Simulation summary

With rev-vdW-DF2, we obtain for I atom transfer from adsorbed SiI₃ to the Si-terminated (112) surface of tetragonal MoSi₂, leaving SiI₂* (remark: not checked against measurements; a pose with a barely broken bond is lower) a ΔEr (each adsorbed species calculated separately) of -0.50 eV.
With r²SCAN+rVV10, we obtain for the etch step *PtBr + *Br → PtBr2(g) (the Pt is an adatom, and takes Br from the terrace) on Pt(111) with a terrace Br coverage of 0.9 nm⁻² (A = 1.07 nm² per surface cell) (remark: not checked against measurements; its electronic state is in doubt) a ΔE_rxn (to adsorbed products) of -0.10 eV.
With HSE06-D3(BJ)//r²SCAN+rVV10, we obtain for the reaction BCl3(g) → BCl2* + Cl* (dissociative adsorption) at neighbouring atoms of two dimers in one row (bare Si and bare Si) on otherwise H-covered Si(001)-2×1 (2.36 nm² cell) (remark: not checked against measurements) a ΔE_rxn from the separated reactants to the product of -2.70 eV.
With r²SCAN+rVV10//rev-vdW-DF2, we obtain for the Rh(111) surface reaction step Al(CH₃)₃Cl(s) + Rh(CO)₂(s) → Al(CH₃)₂Cl(s) + Rh(CH₃)(CO)₂(s), with (s) denoting an adsorbed surface species (remark: this method puts whole depositions too far uphill; a pose with a barely broken bond is lower; the slab's lower magnetic state isn't used) a ΔEr (each adsorbed species calculated separately) of -1.36 eV.
Calculations on the reaction Mo(PhEt)2* → Mo(cyclo[C(CHCH3)CHCHCHCHCH])(PhEt)* + H* on Mo(110) (PhEt: ethylbenzene) with optB88-vdW//rev-vdW-DF2 (remark: this method puts whole depositions too far uphill) yield a ΔEr (each adsorbed species calculated separately) of -3.21 eV.
With ωB97M-V//r²SCAN+rVV10, we obtain for the reaction O-H* + Mo(C6H6)2 → O-Mo(C6H6)(C6H6·H)* on methylated amorphous SiO₂ with 2.8 Si-CH₃/nm² and 1.4 OH/nm² (model of SiOCH) (slab cell with a surface area of 1.45 nm²) (remark: not checked against measurements; a structure isn't fully relaxed; one patch of a glass that a learned potential made; the slab may have a lower form) a reaction energy from the separated reactants to the adsorbed products of -0.47 eV.
Calculations on the reaction SiMe3Cl → SiC3H9* + Cl* (SiMe3Cl = chlorotrimethylsilane) on amorphous Al₂O₃ surface with an OH density of 7.2 nm⁻² (slab cell with a surface area of 1.11 nm²) with HSE06-D3(BJ)//r²SCAN+rVV10 (remark: not checked against measurements; one patch of a glass that a learned potential made; the slab has a lower form) yield a reaction energy from the separated reactants to the adsorbed products of -1.00 eV.
Calculations on the reaction N-H* + N-AlMeCl* → (N)2AlCl* + CH4 (later ligand exchange; following N-H* + AlMe2Cl → N-AlMeCl* + CH4; the grafted Al is bonded to one N and one NH2 of the surface) on AlN (10-10) surface, NH₂:Al = 1:1 and H:N = 1:1 in the top layer, NH₂ on Al and H on N (lateral cell area of 0.93 nm²) with RPBE//r²SCAN+rVV10 (remark: not checked against measurements; may be largely strain) yield an overall reaction energy, products separated of -0.06 eV, a reaction energy with products still adsorbed of 0.04 eV and a desorption energy of the gaseous product of -0.10 eV.
With optB88-vdW//rev-vdW-DF2, we obtain for the reaction CH3C(C)C(C)CH2* → CH3C(C)C(C)CH* + H* on Ru(10-11) (remark: not checked against measurements) a ΔEr (each adsorbed species calculated separately) of 0.14 eV.
Calculations on the reaction AlCpI* → AlI* + (Cp)* on Al-terminated Al3Ta(110) with RPBE//rev-vdW-DF2 (remark: this method puts whole depositions too far uphill; the surface itself rearranges) yield a ΔEr (each adsorbed species calculated separately) of 0.32 eV.
With rev-vdW-DF2 on r²SCAN+rVV10 geometries, we obtain for the reaction Si-C + NH3 → Si-NH2 + H-C of one molecule with one Si-C bond in hydrogenated amorphous silicon carbonitride (SiCN:H) with 39% H (modelled as Si36N22C28H54) (at one 1.9 Å bond picked as typical, with the attacked Si bonded to 1 N and 3 C, and the leaving C to 1 H and 3 Si at angles of 104°, 110° and 121° to the bond) (remark: the same calculation in r2SCAN+rVV10 missed its lab check on reaction energies; the glass is a bond-switching model) a reaction energy relative to the gas-phase molecule and the pristine glass (negative = exothermic) of 1.73 eV.
Calculations on the decomposition of surface-bound BHBr to surface-bound BBr and hydrogen adatom on W(110) with rev-vdW-DF2 (remark: not checked against measurements) yield a ΔEr (each adsorbed species calculated separately) of -0.15 eV.
Calculations on the dissociation step *IrO(CH₂CHCHCH₂) → *IrO + *CH₂CHCHCH₂ on the (211) facet of Ir with r²SCAN+rVV10//rev-vdW-DF2 (remark: this method puts whole depositions too far uphill) yield a ΔEr (each adsorbed species calculated separately) of -0.81 eV.
With r²SCAN+rVV10//rev-vdW-DF2, we obtain for Al(C₂H₅)₂* + TiCl₄* → Al(C₂H₅)₂Cl* + TiCl₃* on Al₃Ti(110) (Al termination) (remark: this method puts whole depositions too far uphill; may include the slab's own magnetism) a ΔEr (each adsorbed species calculated separately) of 0.31 eV.
With HSE06-D3(BJ)//r²SCAN+rVV10, we obtain for the reaction Al (adatom) + Si (top layer) → Al (top layer) + Si (adatom) (an adatom's exchange into the top layer) on clean 2×1 surface of pseudomorphic Si₀.₇₅Ge₀.₂₅(001) with the Si in-plane lattice parameter (in-plane strain −1.0%) (lateral cell area of 2.36 nm²) (remark: not checked against measurements; one random arrangement of the alloy) a reaction energy of 0.24 eV.
Calculations on the reaction GeH3* → GeH2* + H* (decomposition of an adsorbed fragment; the group's H moves to a surface Si atom that is three or more bonds from its site, and its Ge atom bonds to a surface Si atom that is two bonds from its site) at the two atoms of one dimer (Si-GeH3 and Ge-H) on Si(001)-(2×1), bare except at the reaction site (lateral cell area of 2.36 nm²) with HSE06-D3(BJ)//r²SCAN+rVV10 (remark: not checked against measurements; a bare dimer is flat rather than buckled in some state) yield an E_rxn to the product, at the best site located of -0.97 eV.
Calculations on the reaction RhCl(CO)2* + SiH3* → Rh(CO)2* + SiH3Cl* on Si-terminated MnP-type RhSi(011) (axes b < a < c) with optB88-vdW//rev-vdW-DF2 (remark: this method puts whole depositions too far uphill) yield a ΔEr (each adsorbed species calculated separately) of 0.42 eV.
Calculations on AlH₂F(a) → AlHF(a) + H(a) on NiAl(110)-Al/Ni with RPBE//rev-vdW-DF2 (remark: this method puts whole depositions too far uphill) yield a ΔEr (each adsorbed species calculated separately) of -0.22 eV.
Calculations on the elementary step *NO → *N + *O on Ni(111) with rev-vdW-DF2 (remark: not checked against measurements) yield a ΔEr (each adsorbed species calculated separately) of -1.03 eV.
Calculations on the reaction NH2* + H* → NH3(g) (recombinative desorption) at two neighbouring top atoms (Ga-NH2 and Ga-H) on otherwise H-covered GaN(0001), with one Mg atom in the nearest like top site that isn't bonded to the site (H on three top atoms in four, 1.05 nm² cell) with HSE06-D3(BJ)//r²SCAN+rVV10 (remark: not checked against measurements; its electronic state is in doubt; the surface rearranged as it relaxed) yield an overall reaction energy, products separated of -0.23 eV and a reaction energy with products still adsorbed of -1.70 eV.
With RPBE//rev-vdW-DF2, we obtain for the surface reaction CH₃O(a) → CH₃(a) + O(a) on the N termination of ε-TaN(10-11) (remark: not checked against measurements) a ΔEr (each adsorbed species calculated separately) of -1.55 eV.
With r²SCAN on r²SCAN+rVV10 geometries, we obtain for the reaction Ge-O + HF → Ge-F + H-O of one molecule with one Ge-O bond in vitreous GeO₂ (lowest identified by screening such bonds) (remark: the same calculation in r2SCAN+rVV10 missed its lab check on reaction energies; a learned potential made the glass) a reaction energy relative to the gas-phase molecule and the pristine glass (negative = exothermic) of -0.86 eV.
Calculations on the reaction P-O + H2 → P-H + H-O of one molecule with one P-O bond in borophosphosilicate glass (Si₂₈B₆P₄O₇₅, B:P:Si = 3:2:14) (one representative bond, r = 1.56 Å, attacked atom P (neighbors O ×4), leaving atom O (neighbors P ×1, Si ×1, bond angle 147°)) with r²SCAN on r²SCAN+rVV10 geometries (remark: the same calculation in r2SCAN+rVV10 missed its lab check on reaction energies; the glass is a bond-switching model) yield a reaction energy relative to the gas-phase molecule and the pristine glass (negative = exothermic) of 0.26 eV.
Calculations on the reaction [C2H5O]* + Ru(tmm)(CO)3 → [C2H5O]Ru(tmm)(CO)2* + CO (Ru(tmm)(CO)3 = tricarbonyl(trimethylenemethane)ruthenium) at a full inhibitor layer of ethanol (bound by EtOH + OH* → C2H5O* + H2O; 4.1 per nm²), less one molecule per cell, on amorphous TiO₂ surface with an OH density of 4.1 nm⁻² (slab cell with a surface area of 1.46 nm²) with rev-vdW-DF2//r²SCAN+rVV10 (remark: not checked against measurements; one patch of a glass that a learned potential made) yield a reaction energy from the separated reactants to the adsorbed products of 0.55 eV and an overall energy change of reaction from isolated reactants to isolated products of 0.69 eV.